First-principles data

At the HSE06@PBE level, SiCO4 (Cmmm) (10 GPa) shows a calculated smallest direct gap of 4.101 eV. According to revTPSS, Al2O3 (R3m) (under biaxial strain of +1.5% in the (0001) plane, other dimensions fixed) has an energy relative to the unstrained cell of 7.074 meV/atom and a mean in-plane stress, positive in tension of 8.447 GPa. According to SCAN, Sr3MgNb2O9 (P-3m1) ([11-20] axis strained uniaxially by +0.5%) (remark: doubtful: it includes the strain energy of another functional's geometry) has an energy relative to the unstrained cell of 0.551 meV/atom. According to rigid-ion Morse (force field), MgZn2O3 (P63mc) has a volume of 11.8 Å³/atom. According to PET-MAD-S 1.6 (machine-learned potential), K6HgTe4 (P6_3mc) has a volume of 40.2 Å³/atom. At the PBE level, ordered Ta0.5Nb0.5C (P-6) (remark: doubtful: it includes the strain energy of another functional's geometry) shows a formation energy of -0.12 eV/atom. According to PBE, MnFe2Al (I4/mmm) (+1.5% biaxial strain in the (100) plane, other dimensions held) has a largest spin moment on one atom of 2.168 μB. According to LDA (VWN), TiTaSiGe (Pmmm) has a calculated band gap of 0.00 eV. At the PBE level, SrCuSb (F-43m) shows a bulk modulus of 46 GPa. At the r2SCAN level, Ru7Rh3 (P-6m2) shows a density of states within about 0.2 eV of the Fermi level of 0.977 states/eV per atom. According to PBEsol, TaNb3AsP3 (Cm) has a volume of 15.9 Å³/atom. According to rev-vdW-DF2, TaWS2Se2 (P-6m2) has a density of 8.156 g/cm³, a mean distance to the nearest neighbour of 2.511 Å, a lattice constant a of 3.311 Å, a lattice constant c of 12.59 Å and a mean distance from the W site to its 6 nearest neighbours of 2.547 Å.